Computed values

compound; space group; theory; volume [Å³ per atom]
ordered LaSe0.5S0.5Te2; #38; rVV10; 30.5
Co2WSi2; Fmmm; DFT (PBEsol); 12.1